Simulation summary

With HSE06 on r2SCAN geometries, we obtain for an O atom (bonded to 1 In, 1 Ga and 2 Zn; 3.56 Å from the defect) at interstitial H (charge -1; as H on metal; nearest metals Zn at 1.6 Å, In at 2.3 Å, In at 2.6 Å, Zn at 3.7 Å and Ga at 3.7 Å) in amorphous phase of In-Ga-Zn-O with 3:1:1 cation stoichiometry (remark: such values missed their lab check; a learned potential made the glass; usually not the lowest form at this charge; includes a lasting rearrangement of the glass) a ¹⁷O QCC (C_Q) of -3.00 MHz.

With r2SCAN + Landauer transport, we obtain for Mg at the (21-31) twin boundary in hcp Ru (substituting for Ru, 1.07 solute atoms per nm²) (remark: this method missed its lab check on pure metals' clean boundaries; may not be converged) a solute-induced increase in specific grain boundary resistance of 0.063 fΩ m², a specific resistance of 0.830 fΩ m², a mean electron reflectance of 55.8 % and a conductance per area from the Landauer formula of 0.6715 ×10¹⁵ S/m².

With r2SCAN ΔSCF on r2SCAN+rVV10 geometries, we obtain for a surface O atom (bonded to Ir, and to Ti of the adsorbate; 0.8 Å above the adsorbate-free surface's top heavy atom) beside reacted TiBr4 (split into Br3Ti (on Ir and O) and Br (on Ir)) on O-covered Ir(111) (0.25 ML, fcc sites, 2×2) (coverage 0.98 × 10¹⁴ cm⁻²) (remark: its lab check passed, but had no case like this; other products may be lower) an O 1s BE (vs. E_F, one-point calibration to experiment) of 529.21 eV.

Calculations on SiH(CH3)3 adsorbed on F-precovered Mo(110) with 10.7 F atoms per nm² (simulation cell of 1.12 nm² in the surface plane) with r2SCAN+rVV10//rev-vdW-DF2 (remark: the same calculation in rev-vdW-DF2 missed its lab check on clean surfaces; the layer rearranges into a higher form than its reference, and a lower one may exist; the layer has a lower arrangement that the search missed) yield an energy of adsorption (negative = exothermic) of -1.06 eV.

With r2SCAN+rVV10, we obtain for Zn-Ge codoped zincblende GaN with 25% and 25% of the cations replaced, respectively (cell and ions relaxed to zero stress, single Ga24Zn12Ge12N48 SQS cell) an average Bader charge of Ga of 1.66 e, an average Bader charge of Ge of 2.06 e, an average Bader charge of Zn of 1.11 e and an average Bader charge of N of -1.62 e.

With HSE06, we obtain for a Si vacancy near the interface of HfSiO4 on Si(001) (4.6 Å into the Si from interface 1, the upper (001) face of Si against HfSiO4, at a site bonded to 4 Si, Fermi level at the VBM of Si, against Si) (remark: one site in one model; a nearby site is lower; a lower state of another sort isn't counted; not converged with the cell's size; not checked against measurements) an E^f (q = +1) of 3.26 eV and an E^f (q = -1) of 4.06 eV.

Calculations on an O atom (bonded to 2 In and 1 Ga; 3.15 Å from the defect) at an O vacancy (charge 0; the missing O was bonded to 3 In and 1 Ga; nearest metals In at 1.9 Å, In at 2.1 Å, In at 2.4 Å, Ga at 2.4 Å and Ga at 3.7 Å) in amorphous In-Ga-Zn oxide (In:Ga:Zn = 3:2:1) with LAK on r2SCAN geometries (remark: such values missed their lab check; a learned potential made the glass; it may ionize in a larger cell) yield a ¹⁷O QCC (C_Q) of 4.57 MHz.

With r2SCAN, we obtain for F on O's site next to Si on Y's site in cubic Y2O3 in Ia-3 (charge -2, C1 symmetry, atom: the defect's Si, with 2 O as neighbours) (remark: the structure may be metastable in r2SCAN) an O-Si-O angle of 105 °.

Calculations on an isolated Fe adatom at the B-type step (triangular microfacet) on Hf(0001) with transition-state theory on PBEsol (remark: the same calculation in r2SCAN+rVV10 missed its lab check on barriers; the adatom is metastable, as it's lower once it enters or rearranges the surface; a lower route may have been missed; functionals disagree on its spin) yield a k_hop,down per path (T = 25 °C) of 1.7e-13 s⁻¹, a k_hop,down per path (T = 100 °C) of 2.1e-08 s⁻¹, a k_hop,down per path (T = 250 °C) of 0.013 s⁻¹ and a k_hop,down per path (T = 400 °C) of 22 s⁻¹.

With DD-RSH-CAM, we obtain for the carbon interstitial in ordered In0.5Al0.5P in P-4m2 a distance between C and its nearest neighbor P in the +2 charge state of 1.74 angstrom, a distance between C and its nearest neighbor P in the +1 charge state of 1.78 angstrom, a distance between C and its nearest neighbor P in the 0 charge state of 1.71 angstrom, a distance between C and its nearest neighbor P in the -1 charge state of 1.77 angstrom and a distance between C and its nearest neighbor P in the -2 charge state of 1.83 angstrom.

Calculations on an O atom (bonded to 1 Ga and 3 Zn at 1.83 to 2.44 Å) in amorphous Ga-Zn oxide (Ga:Zn = 1:5) (defect-free, quenched sample 7) with r2SCAN (remark: such values missed their lab check; a learned potential made the glass) yield a ¹⁷O QCC (C_Q) of 3.51 MHz and an asymmetry η_Q of the quadrupole coupling tensor of 0.47.

Calculations on [WO2(C2O4)(OH)2]²⁻ + C2H2O4 ⇌ [WO2(C2HO4)(C2O4)(OH)]²⁻ + H2O in water (ligand, in any protonation state: oxalate) with r2SCAN-D4/SMD//B3LYP-D4 with 12 explicit outer waters (remark: not checked against measurements, and ωB97M-V/SMD's mean absolute error on binding constants is 2.5 log units) yield a log_10 K (25 °C) of -1.2.